Relaxed structures from a DFT study of an O vacancy near the interface of Al2O3 on In0.5Ga0.5As(110)

They can include metastable forms and reference structures, such as a clean host or a free molecule. Learned potentials proposed many of the starting structures, and made any amorphous part.

A reaction's end (Al60As54Ga30H5In24O89, charge +1), relaxed in r2SCAN:
262
Lattice="11.849 0 0 0 12.4576 0 0.4713 -0.3127 30.4117" pbc="T T T"
As 1.656 4.158 0.124
As 1.626 8.268 0.163
As 7.353 8.27 0.169
As 1.642 0.026 0.297
As 7.809 4.148 0.435
Ga 3.092 6.228 0.471
Ga 9.058 1.907 0.662
Ga 8.884 6.46 0.662
Ga 8.932 10.028 0.732
Ga 2.736 10.334 0.788
As 7.721 12.286 0.797
Ga 2.779 2.142 0.853
H 8.533 12.297 2.076
In 0.227 4.159 2.337
In 0.276 8.249 2.42
In 6.112 4.2 2.498
As 10.44 6.227 2.548
In 6.053 8.242 2.457
In 0.172 12.39 2.482
As 4.46 2.15 2.62
As 10.491 2.06 2.623
As 4.43 6.198 2.567
As 4.401 10.29 2.587
As 10.451 10.271 2.634
In 5.842 12.428 2.69
As 1.732 -0.024 4.614
Ga 9.006 2.056 4.635
As 7.671 4.145 4.61
As 1.697 4.155 4.559
Ga 3.125 6.193 4.644
Ga 9.041 6.225 4.624
As 1.741 8.255 4.605
As 7.639 8.28 4.57
Ga 9 10.352 4.649
As 7.609 -0.019 4.658
Ga 3.063 2.091 4.683
Ga 3.07 10.343 4.672
In 0.132 -0.008 6.689
As 4.449 2.073 6.74
As 10.376 2.059 6.698
In 0.119 4.141 6.651
In 6.067 4.14 6.696
As 4.464 6.206 6.712
As 10.376 6.216 6.709
In 0.119 8.29 6.661
In 6.063 8.279 6.671
As 4.468 10.362 6.703
As 10.377 10.375 6.7
In 6.047 -0.004 6.761
Ga 3.083 10.373 8.743
As 1.72 -0.004 8.785
As 7.655 0.001 8.823
Ga 3.073 2.084 8.803
Ga 9.021 2.071 8.771
As 7.659 4.142 8.786
As 1.706 4.152 8.755
Ga 3.075 6.227 8.751
Ga 9.02 6.222 8.787
As 1.709 8.303 8.753
As 7.665 8.298 8.757
Ga 9.016 10.384 8.761
As 10.377 2.081 10.846
As 4.466 6.227 10.794
In 6.068 8.294 10.83
In 11.975 8.315 10.848
As 4.485 10.378 10.77
As 10.364 10.387 10.832
In 6.046 0.017 10.895
In 11.977 0.001 10.872
As 4.447 2.081 10.882
In 11.983 4.147 10.854
In 6.059 4.151 10.864
As 10.385 6.225 10.874
Ga 3.104 6.244 12.831
Ga 3.166 10.383 12.827
Ga 8.938 10.418 12.846
Ga 8.99 2.089 12.893
As 1.775 4.154 12.917
Ga 9.017 6.245 12.944
As 1.758 8.328 12.905
As 7.628 8.296 12.945
As 1.762 -0.031 12.951
As 7.604 0.05 13.003
Ga 3.111 2.062 12.97
As 7.622 4.177 12.986
As 4.598 10.466 14.828
In 11.89 -0.061 14.925
As 10.499 2.115 14.865
As 10.284 10.355 14.881
In 5.949 4.161 15.037
In 12.06 4.181 14.997
As 4.345 6.238 14.953
As 10.475 6.264 14.991
In 5.999 8.271 15.014
In 12.004 8.419 14.983
As 4.448 2.038 15.11
In 6.257 0.05 15.299
Ga 2.62 6.503 16.704
Ga 3.141 10.426 16.752
As 7.859 4.007 16.894
Ga 8.896 10.315 16.913
Ga 9.402 2.01 17.03
Ga 2.817 2.095 16.963
Ga 9.058 6.138 16.986
As 1.612 -0.058 17.097
As 7.557 8.121 17.15
As 1.488 8.607 17.196
As 1.478 4.281 17.309
As 7.833 0.083 17.446
H 4.196 10.616 17.924
H 7.177 4.017 18.238
O 3.639 6.591 18.312
O 10.307 9.948 18.294
O 10.631 2.856 18.39
O 9.999 5.61 18.82
O 3.681 1.532 18.868
Al 11.308 4.442 19.046
O 10.47 0.454 19.116
O 5.114 4.065 19.201
Al 10.841 11.304 19.236
Al 2.539 0.268 19.316
Al 3.886 5.254 19.392
Al 3.857 7.793 19.576
Al 7.02 8.4 19.612
O 5.153 8.97 19.553
Al 9.705 9.053 19.73
O 8.01 9.841 19.669
Al 10.731 1.924 19.926
O 8.73 7.626 19.883
O 0.587 11.098 20.034
Al 4.143 2.724 20.067
O 6.256 11.533 20.072
O 2.841 4.066 20.188
O 3.187 11.139 20.168
Al 9.032 6.004 20.258
Al 4.876 10.538 20.323
O 0.676 5.579 20.426
O 2.281 8.255 20.362
H 0.834 12.038 20.351
O 6.012 2.283 20.527
Al 6.334 3.988 20.491
O 4.536 6.473 20.537
O 7.405 5.358 20.58
O 11.292 8.493 20.649
Al 1.895 9.982 20.573
O 10.71 3.605 20.685
Al 6.305 0.627 20.801
O 9.99 10.665 20.789
Al 8.07 11.129 20.8
Al 0.757 7.287 20.906
O 8.035 0.463 21.156
O 6.681 7.918 21.397
Al 1.705 4.499 21.476
Al 5.934 6.3 21.642
O 10.625 1.202 21.681
Al 1.906 1.59 21.663
O 3.577 2.18 21.712
O 9.831 5.92 21.888
O 5.475 4.489 21.96
Al 11.189 9.903 21.968
O 5.171 0.343 22.068
O 4.951 10.124 22.096
O 1.216 9.874 22.189
Al 8.961 1.365 22.303
Al 10.153 4.183 22.274
O 1.094 3.038 22.361
O 7.73 10.423 22.419
Al 6.429 9.201 22.574
O 8.703 3.107 22.651
O 2.609 5.328 22.746
O 0.565 7.012 22.71
O 1.402 0.426 22.965
Al 11.452 0.398 23.05
Al 4.814 1.914 23.036
Al 10.633 7.115 23.03
O 5.173 6.57 23.196
O 10.432 8.84 23.182
O 11.034 11.206 23.268
Al 4.729 11.539 23.252
Al 4.337 4.981 23.386
O 8.94 0.369 23.749
O 11.171 4.344 23.692
Al 1.971 9.599 23.761
O 6.448 1.883 23.896
Al 1.955 6.544 23.922
O 2.875 8.108 23.852
Al 7.936 11.325 23.977
O 4.302 3.367 24.083
O 4.068 0.675 24.179
Al 7.55 3.246 24.157
O 6.114 8.698 24.209
O 3.225 10.814 24.165
O 6.236 11.631 24.184
Al 0.47 2.945 24.266
O 11.165 1.525 24.362
Al 4.509 7.606 24.444
Al 2.319 0.543 24.495
O 10.11 6.651 24.631
Al 10.712 10.01 24.597
O 6.883 4.707 24.684
O 2.059 2.227 24.924
O 3.594 5.966 24.934
O 0.681 9.643 24.925
O 8.854 10.207 24.96
Al 5.968 0.568 25.323
Al 9.497 1.229 25.259
Al 11.227 5.28 25.273
O 8.802 2.869 25.37
O 0.891 6.35 25.391
Al 3.691 2.753 25.606
O 12.078 3.782 25.847
Al 6.542 8.473 25.927
O 2.042 -0.222 26.047
O 7.705 0.398 25.98
Al 3.328 11.017 26.001
O 7.513 6.975 26.087
Al 9.265 6.991 26.171
O 4.809 8.138 26.159
Al 6.833 5.28 26.316
O 4.95 11.46 26.314
O 5.015 1.767 26.359
O 10.764 10.312 26.368
Al 3.765 5.568 26.676
O 2.977 3.944 26.759
O 10.183 5.598 26.77
O 2.516 9.692 26.835
Al 0.643 9.925 26.779
Al 8.981 10.068 26.795
O 10.082 1.375 26.899
O 7.129 9.791 26.938
O 5.358 5.401 27.114
Al 1.164 6.789 27.138
Al 8.976 3.019 27.175
Al 1.3 3.633 27.26
O 9.452 8.34 27.285
O 2.879 6.932 27.439
O 7.725 4.28 27.498
Al 3.716 8.538 27.546
O 12.138 8.251 27.578
Al 5.757 10.709 27.715
Al 7.918 0.304 27.752
O 0.942 1.938 27.826
Al 1.753 0.282 27.856
O 0.723 5.24 27.939
O 0.493 11.421 27.974
O 9.072 11.43 27.995
Al 4.961 1.183 28.111
O 3.404 0.493 28.228
O 6.279 -0.151 28.326
Al 11.085 1.818 28.26
O 8.023 1.961 28.282
O 10.401 3.468 28.326
Al 10.844 5.174 28.365
O 4.721 9.57 28.494
Al 10.662 8.226 28.631
Al 10.72 11.452 28.805
Al 6.939 3.297 28.873
O 5.414 2.548 29.054
O 10.507 6.579 29.355
O 10.698 0.676 29.519
O 10.585 9.783 29.499
H 4.639 5.925 29.739

A reaction's end (Al60As54Ga30H5In24O89, charge +1), relaxed in HSE06:
262
Lattice="11.849 0 0 0 12.4576 0 0.4713 -0.3127 30.4117" pbc="T T T"
As 1.638 4.154 0.143
As 1.603 8.258 0.19
As 7.345 8.266 0.174
As 1.634 0.019 0.298
As 7.792 4.142 0.443
Ga 3.076 6.224 0.487
Ga 9.047 1.91 0.661
Ga 8.88 6.457 0.663
Ga 8.935 10.021 0.727
Ga 2.712 10.325 0.824
As 7.73 12.28 0.823
Ga 2.758 2.134 0.879
H 8.552 12.289 2.099
In 0.206 4.155 2.349
In 0.257 8.242 2.44
In 6.095 4.195 2.502
In 6.045 8.234 2.458
In 0.155 12.388 2.472
As 4.452 2.143 2.633
As 10.478 2.055 2.627
As 4.421 6.193 2.579
As 10.425 6.221 2.56
As 4.396 10.281 2.606
As 10.443 10.268 2.639
In 5.829 12.42 2.685
As 1.711 -0.032 4.601
Ga 8.98 2.049 4.635
As 1.672 4.148 4.566
As 7.643 4.139 4.614
Ga 9.017 6.218 4.63
As 1.718 8.249 4.62
As 7.613 8.273 4.577
Ga 8.975 10.347 4.647
As 7.58 -0.026 4.66
Ga 3.042 2.084 4.69
Ga 3.104 6.186 4.652
Ga 3.053 10.335 4.686
In 11.947 -0.016 6.657
As 4.427 2.068 6.748
As 10.35 2.052 6.699
In 6.039 4.134 6.694
In 11.938 4.133 6.652
As 4.439 6.199 6.723
As 10.353 6.209 6.715
In 6.034 8.271 6.674
In 11.937 8.286 6.663
As 4.448 10.354 6.721
As 10.349 10.368 6.699
In 6.02 -0.01 6.763
As 1.685 -0.011 8.742
As 7.619 -0.005 8.829
Ga 3.036 2.079 8.804
Ga 8.988 2.067 8.773
As 1.659 4.144 8.762
As 7.624 4.138 8.784
Ga 3.029 6.22 8.752
Ga 8.99 6.216 8.79
As 1.664 8.297 8.759
As 7.627 8.288 8.763
Ga 3.046 10.364 8.756
Ga 8.98 10.374 8.761
In 11.929 -0.007 10.799
In 6.007 4.149 10.842
As 4.42 6.219 10.793
In 6.02 8.278 10.825
As 4.456 10.369 10.789
As 10.32 10.377 10.836
In 6.006 0.013 10.896
As 4.413 2.076 10.883
As 10.335 2.077 10.855
In 11.941 4.142 10.864
As 10.343 6.221 10.889
In 11.934 8.31 10.851
As 1.737 -0.031 12.843
Ga 3.076 6.239 12.845
Ga 8.862 10.393 12.839
Ga 8.908 2.106 12.887
As 1.741 4.148 12.923
Ga 8.945 6.235 12.947
As 1.723 8.32 12.905
Ga 3.139 10.374 12.852
As 7.543 0.042 13.013
Ga 3.083 2.056 12.979
As 7.534 4.176 12.975
As 7.541 8.286 12.959
In 11.752 -0.038 14.666
As 10.242 10.335 14.838
As 10.399 2.137 14.856
In 11.934 8.381 14.948
As 4.558 10.485 14.911
In 12.003 4.165 14.979
As 4.336 6.226 14.969
As 10.414 6.237 14.978
In 5.904 4.121 15.059
In 5.966 8.274 15.078
As 4.37 2.016 15.166
In 6.242 0.08 15.336
Ga 2.771 10.503 16.546
Ga 2.6 6.493 16.7
As 1.261 0.042 16.886
As 7.828 3.963 16.9
Ga 2.615 2.061 16.951
Ga 9.015 6.106 16.993
Ga 8.986 10.352 16.959
Ga 9.429 1.969 17.106
As 7.605 8.153 17.161
As 1.384 8.55 17.178
As 1.402 4.294 17.309
As 7.84 0.07 17.472
H 3.634 10.998 17.974
H 7.107 4.015 18.225
O 3.554 6.567 18.347
O 10.415 10.003 18.29
O 10.633 2.795 18.435
O 9.942 5.546 18.817
O 3.323 1.288 18.942
Al 2.589 12.082 18.916
Al 11.255 4.394 19.035
O 4.962 3.955 19.14
O 10.535 0.413 19.194
Al 11.167 11.328 19.19
Al 3.792 5.197 19.402
O 5.191 8.962 19.538
Al 3.894 7.77 19.589
Al 7.124 8.423 19.61
O 1.026 11.151 19.649
Al 9.825 9.097 19.723
O 8.136 9.859 19.701
O 8.83 7.647 19.87
Al 10.919 1.871 19.989
Al 4.001 2.56 19.984
O 6.338 11.484 20.109
O 2.763 3.994 20.223
Al 9.005 6.003 20.255
O 3.351 11.075 20.314
H 0.959 1.596 20.361
O 5.918 2.217 20.434
Al 6.226 3.945 20.406
O 0.726 5.655 20.439
O 2.341 8.28 20.391
Al 4.991 10.472 20.439
O 7.356 5.324 20.512
O 4.568 6.412 20.492
Al 1.955 10.018 20.602
O 10.806 3.61 20.708
O 11.356 8.51 20.671
Al 6.334 0.598 20.793
O 10.186 10.702 20.772
Al 8.199 11.169 20.8
Al 0.817 7.334 20.932
O 8.065 0.493 21.157
O 6.744 7.902 21.373
Al 1.686 4.585 21.503
Al 5.968 6.269 21.59
O 10.635 1.241 21.747
O 3.509 2.056 21.669
Al 1.804 1.776 21.785
O 5.477 4.452 21.929
O 9.817 5.914 21.889
Al 11.215 9.895 22.012
O 5.224 0.327 22.08
O 1.216 9.927 22.186
O 5.07 10.078 22.182
Al 8.97 1.403 22.308
Al 10.171 4.182 22.276
O 7.837 10.431 22.419
O 1.109 3.196 22.518
Al 6.563 9.171 22.592
O 8.702 3.133 22.654
O 2.659 5.399 22.72
O 0.587 7.027 22.735
O 1.368 0.477 22.924
Al 4.803 1.894 22.996
Al 10.648 7.104 23.035
Al 11.416 0.396 23.092
O 5.208 6.564 23.143
O 10.445 8.83 23.2
O 11.048 11.199 23.319
Al 4.777 11.53 23.269
Al 4.364 4.983 23.352
O 11.111 4.349 23.744
O 8.965 0.394 23.751
O 2.914 8.129 23.844
Al 1.982 9.607 23.76
O 6.444 1.9 23.884
Al 1.994 6.567 23.929
O 4.269 3.352 24.022
Al 7.984 11.34 23.98
O 3.221 10.842 24.145
O 4.074 0.672 24.159
Al 7.546 3.262 24.158
O 6.223 8.639 24.207
O 6.286 11.641 24.192
Al 0.455 2.961 24.316
O 11.173 1.53 24.407
Al 4.564 7.603 24.401
Al 2.323 0.525 24.459
Al 10.728 9.995 24.622
O 6.838 4.696 24.704
O 10.133 6.673 24.651
O 2.056 2.2 24.929
O 3.643 5.974 24.911
O 0.699 9.629 24.929
O 8.884 10.225 24.977
Al 6.001 0.6 25.297
Al 9.489 1.255 25.271
Al 11.245 5.3 25.287
O 8.789 2.888 25.381
O 0.927 6.353 25.395
Al 3.688 2.741 25.564
O 12.104 3.808 25.872
Al 6.578 8.449 25.936
O 2.03 -0.229 26.018
O 7.728 0.431 25.975
Al 3.334 11.034 25.994
O 7.54 6.951 26.113
O 4.836 8.146 26.114
Al 9.286 6.987 26.189
O 5.015 1.767 26.33
Al 6.833 5.271 26.335
O 4.96 11.452 26.287
O 10.787 10.288 26.388
O 2.999 3.947 26.726
Al 3.789 5.574 26.654
O 10.211 5.605 26.782
O 2.536 9.698 26.82
Al 0.667 9.92 26.783
Al 9 10.063 26.804
O 10.082 1.405 26.908
O 7.153 9.779 26.932
O 5.367 5.428 27.139
Al 1.19 6.792 27.142
Al 8.98 3.022 27.191
Al 1.333 3.642 27.272
O 9.466 8.336 27.298
O 2.907 6.941 27.417
O 7.721 4.268 27.512
Al 3.747 8.541 27.498
O 12.163 8.248 27.587
Al 7.93 0.31 27.744
Al 5.772 10.703 27.68
Al 1.754 0.287 27.823
O 0.952 1.946 27.826
O 0.754 5.248 27.953
O 0.507 11.425 27.967
O 9.086 11.439 27.984
Al 4.959 1.166 28.076
O 3.406 0.464 28.194
O 6.288 -0.158 28.295
Al 11.095 1.832 28.266
O 8.035 1.956 28.298
O 10.409 3.48 28.342
Al 10.872 5.18 28.373
O 4.748 9.555 28.456
Al 10.684 8.228 28.635
Al 10.732 11.456 28.794
Al 6.933 3.278 28.875
O 5.413 2.523 29.026
O 10.519 6.58 29.361
O 10.702 0.678 29.511
O 10.587 9.789 29.494
H 4.625 5.921 29.753

A reaction's end (Al60As54Ga30H5In24O89, charge +1), relaxed in HSE06:
262
Lattice="11.849 0 0 0 12.4576 0 0.4713 -0.3127 30.4117" pbc="T T T"
As 1.661 4.167 0.132
As 1.633 8.265 0.178
As 7.357 8.255 0.179
As 1.649 0.031 0.302
As 7.813 4.123 0.434
Ga 3.105 6.231 0.475
Ga 9.066 1.889 0.661
Ga 8.891 6.442 0.658
Ga 8.951 10.001 0.734
Ga 2.738 10.335 0.801
As 7.75 12.265 0.828
Ga 2.794 2.149 0.85
H 8.577 12.273 2.101
In 0.238 4.163 2.337
In 0.286 8.247 2.427
In 6.126 4.201 2.497
As 10.452 6.226 2.545
In 6.066 8.247 2.463
In 0.183 12.395 2.48
As 10.509 2.063 2.617
As 4.481 2.153 2.614
As 4.452 6.202 2.568
As 4.42 10.296 2.589
As 10.473 10.272 2.633
In 5.856 -0.026 2.686
As 1.742 -0.011 4.608
Ga 9.02 2.07 4.626
As 1.707 4.168 4.552
As 7.683 4.16 4.604
Ga 3.139 6.205 4.64
Ga 9.054 6.241 4.617
As 1.753 8.267 4.606
As 7.651 8.296 4.57
Ga 9.015 10.367 4.644
As 7.621 -0.005 4.651
Ga 3.076 2.103 4.668
Ga 3.084 10.357 4.669
In 0.131 4.167 6.637
In 0.145 0.016 6.68
As 4.472 2.097 6.716
As 10.395 2.083 6.69
In 6.082 4.165 6.683
As 4.487 6.231 6.705
As 10.395 6.243 6.7
In 0.134 8.315 6.657
In 6.077 8.306 6.666
As 4.488 10.387 6.698
As 10.397 10.399 6.696
In 6.064 0.019 6.75
As 1.72 4.189 8.733
Ga 3.091 6.264 8.737
As 1.722 8.339 8.748
Ga 3.096 10.41 8.732
As 1.73 0.032 8.773
As 7.67 0.036 8.812
Ga 3.086 2.117 8.764
Ga 9.038 2.107 8.762
As 7.674 4.18 8.769
Ga 9.034 6.262 8.773
As 7.674 8.336 8.751
Ga 9.032 10.418 8.757
As 4.477 2.128 10.826
As 10.404 2.127 10.835
In 6.079 4.204 10.839
In 11.995 4.2 10.82
As 4.486 6.276 10.783
In 6.081 8.346 10.822
In 11.995 8.367 10.84
As 4.499 10.425 10.764
As 10.386 10.434 10.83
In 11.994 0.045 10.861
In 6.063 0.056 10.877
As 10.408 6.28 10.857
Ga 3.117 6.306 12.814
Ga 3.175 10.447 12.819
As 1.756 0.026 12.946
Ga 3.115 2.112 12.877
Ga 9.016 2.142 12.882
As 1.781 4.213 12.881
As 7.659 4.239 12.945
Ga 9.034 6.319 12.921
As 1.766 8.388 12.904
As 7.644 8.365 12.933
Ga 8.973 10.477 12.855
As 7.624 0.109 12.979
As 4.636 10.537 14.806
As 10.498 2.15 14.878
In 11.998 4.259 14.905
As 4.392 6.309 14.921
As 10.307 10.42 14.911
In 11.931 -0.009 14.976
As 4.474 2.131 14.998
In 5.994 4.239 14.979
As 10.471 6.359 14.987
In 6.035 8.345 15.009
In 12.04 8.494 15.004
In 6.288 0.107 15.266
Ga 2.594 2.352 16.547
Ga 2.671 6.588 16.662
Ga 3.209 10.553 16.749
As 7.855 4.035 16.881
Ga 9.043 6.17 16.986
Ga 8.922 10.363 16.962
As 1.724 0.137 17.071
Ga 9.429 2.034 17.073
As 1.421 4.424 17.23
As 7.567 8.174 17.158
As 1.579 8.707 17.186
As 7.812 0.133 17.446
H 4.253 10.761 17.939
H 7.097 4.101 18.181
O 3.61 6.525 18.317
O 10.306 9.979 18.319
O 10.696 2.832 18.414
H 4.282 0.906 18.472
O 9.967 5.581 18.843
O 10.458 0.42 19.12
Al 11.276 4.429 19.103
O 3.748 1.159 19.235
O 5.06 3.945 19.219
Al 10.957 11.295 19.289
Al 3.855 5.175 19.387
Al 2.103 0.02 19.536
Al 3.83 7.74 19.58
Al 7.011 8.408 19.627
O 5.121 8.934 19.566
Al 9.713 9.054 19.734
O 8.025 9.838 19.705
O 0.77 11.101 19.771
Al 10.805 1.868 19.947
O 8.718 7.621 19.871
O 6.238 11.495 20.12
Al 4.119 2.646 20.185
O 2.801 3.98 20.186
O 3.163 11.036 20.25
Al 8.993 5.997 20.266
O 0.652 5.52 20.414
O 2.243 8.173 20.362
Al 4.843 10.501 20.364
Al 6.3 3.952 20.509
O 4.525 6.406 20.512
Al 1.817 9.914 20.514
O 5.999 2.245 20.599
O 7.366 5.329 20.57
O 10.698 3.559 20.707
O 11.272 8.441 20.658
O 10.053 10.645 20.808
Al 8.076 11.116 20.836
Al 6.277 0.581 20.863
Al 0.73 7.234 20.911
O 8.017 0.434 21.186
O 6.668 7.893 21.4
Al 1.682 4.456 21.488
Al 5.907 6.276 21.634
O 10.625 1.164 21.7
Al 1.864 1.587 21.703
O 3.537 2.184 21.814
O 9.798 5.887 21.892
O 5.443 4.467 21.963
Al 11.172 9.853 22.005
O 5.128 0.32 22.113
O 4.968 10.088 22.133
O 1.168 9.843 22.159
Al 8.966 1.337 22.311
Al 10.128 4.149 22.284
O 1.064 3.034 22.413
O 7.746 10.397 22.448
Al 6.441 9.176 22.593
O 8.687 3.071 22.664
O 2.593 5.305 22.734
O 0.537 6.954 22.706
O 1.388 0.412 23.005
Al 10.611 7.071 23.04
Al 11.445 0.355 23.064
Al 4.796 1.884 23.092
O 5.142 6.544 23.185
O 10.421 8.795 23.212
O 11.019 11.169 23.297
Al 4.714 11.498 23.276
Al 4.31 4.956 23.386
O 11.13 4.315 23.707
Al 1.943 9.586 23.735
O 8.932 0.347 23.761
O 2.846 8.088 23.837
O 6.43 1.852 23.926
Al 1.937 6.518 23.918
Al 7.927 11.312 24.012
O 4.305 3.358 24.122
O 4.062 0.648 24.239
Al 7.541 3.205 24.174
O 6.115 8.645 24.215
O 3.204 10.788 24.164
O 6.223 11.596 24.199
Al 0.45 2.918 24.273
O 11.152 1.494 24.371
Al 4.485 7.588 24.429
Al 2.306 0.534 24.523
O 10.086 6.615 24.64
Al 10.702 9.979 24.619
O 6.899 4.677 24.689
O 3.564 5.95 24.923
O 0.674 9.625 24.926
O 2.05 2.212 24.953
O 8.852 10.188 24.979
Al 5.939 0.531 25.341
Al 9.497 1.207 25.26
Al 11.206 5.25 25.277
O 8.788 2.831 25.386
O 0.872 6.32 25.387
Al 3.686 2.729 25.632
O 12.061 3.757 25.848
Al 6.523 8.424 25.934
O 7.684 0.352 25.981
Al 3.308 10.989 25.998
O 2.028 -0.25 26.061
O 7.498 6.933 26.105
O 4.785 8.107 26.146
Al 9.246 6.952 26.177
Al 6.82 5.237 26.319
O 4.929 11.426 26.32
O 5.008 1.741 26.387
O 10.757 10.266 26.389
Al 3.747 5.55 26.663
O 2.964 3.926 26.768
O 10.165 5.564 26.771
O 2.503 9.666 26.838
Al 0.639 9.895 26.784
Al 8.967 10.027 26.803
O 10.065 1.335 26.905
O 7.114 9.745 26.937
O 5.337 5.371 27.093
Al 1.148 6.755 27.132
Al 8.955 2.977 27.186
Al 1.288 3.604 27.252
O 9.438 8.301 27.287
O 2.861 6.906 27.434
O 7.696 4.228 27.508
Al 3.7 8.509 27.536
O 12.131 8.217 27.579
Al 7.904 0.263 27.746
Al 5.745 10.668 27.707
O 0.931 1.915 27.833
Al 1.744 0.254 27.868
O 0.708 5.208 27.934
O 0.486 11.393 27.978
O 9.056 11.392 27.997
Al 4.953 1.138 28.123
O 3.393 0.462 28.241
O 6.269 -0.198 28.327
Al 11.074 1.787 28.255
O 8.012 1.913 28.292
O 10.385 3.434 28.324
Al 10.831 5.14 28.359
O 4.713 9.527 28.484
Al 10.654 8.195 28.623
Al 10.708 11.421 28.791
Al 6.929 3.244 28.887
O 5.411 2.489 29.084
O 10.499 6.547 29.348
O 10.689 0.644 29.512
O 10.577 9.753 29.491
H 4.654 5.931 29.739
